Simulation summary

crystal & space group & system & method & remark & result \\
\hline
beta-antimony tetroxide & - & - & r2SCAN+rVV10 & - & shear modulus 78 GPa; Young's modulus 188 GPa \\
Al$_{2}$Ca$_{3}$Sb$_{4}$(110) & Pnnm, No. 58 & - & DFT (r2SCAN) & - & surface energy 0.57 J/m² \\
Zr$_{7}$Ba$_{2}$O$_{16}$ & R-3, No. 148 & - & Boltzmann equation in r2SCAN & - & share of the lattice thermal conductivity that is tunnelling between modes at 300 K by the Boltzmann equation in r2SCAN 13.83 %; ratio of the best direction's lattice thermal conductivity to the worst's at 300 K by the Boltzmann equation in r2SCAN 1.33; lattice thermal conductivity in its worst direction at 300 K by the Boltzmann equation in r2SCAN 4.46 W/(m K); mean width of the phonons, as a share of their frequency, at 300 K by the Boltzmann equation in r2SCAN 2.55 %; mean lattice thermal conductivity in r2SCAN at 300 K 5 W/(m K) \\
MoHf$_{2}$O$_{6}$ & P-1, No. 2 & - & Boltzmann equation in r2SCAN+U & - & share of the lattice thermal conductivity that is tunnelling between modes at 300 K by the Boltzmann equation in r2SCAN+U 1.69 %; mean width of the phonons, as a share of their frequency, at 300 K by the Boltzmann equation in r2SCAN+U 1.27 % \\
Y$_{5}$GeS$_{4}$(001) & I4/m, No. 87 & - & DFT (PBEsol) & - & work function 2.81 eV \\
BaS$_{7}$ & C2, No. 5 & - & DFT (r2SCAN) & - & shear modulus 7 GPa; Young's modulus 17 GPa \\
V$_{2}$BS & P6$_{3}$/mmc, No. 194 & - & DFT (PBEsol) & - & shear modulus 144 GPa; Young's modulus 350 GPa \\
RbNaAl$_{2}$C$_{4}$N$_{8}$ & P4$_{1}$22, No. 91 & - & DFT (r2SCAN) & - & bulk modulus 35 GPa \\
ScTiB$_{2}$O$_{6}$ & P2/c, No. 13 & - & hybrid DFT (HSE06) & the magnetic order is undecided & largest atomic moment 0.74 μB; magnetisation 0.12 T; lead of parallel spins over the best other order 0.0 meV per magnetic atom \\
Re$_{4}$VTa$_{2}$Hf & R-3m, No. 166 & - & DFT (r2SCAN) & - & density 17.46 g/cm³; energy above competing phases 65 meV/atom; cohesive energy 7.48 eV/atom; states at Fermi level 0.53 per eV per atom \\
Ni$_{4}$SiO$_{7}$ & P6$_{3}$, No. 173 & double counting: following, bands: r2scan, kelvin: 600, wavelength: 633 & r2SCAN+DMFT at 600 K with no U on the anions & - & gap of the paramagnet in DMFT's optics 1.3 eV; reflectance at 633 nm by DMFT 25 %; absorption coefficient at 633 nm by DMFT 16.9 per μm; photon energy at which an insulator's absorption reaches 5 per μm by DMFT 1.3 eV; solar absorptance of a 200 nm film by DMFT 68 % \\
CsLaZnTe3 & Cmcm & - & DFT (r2SCAN) & - & net magnetic moment 0.00 μB per atom \\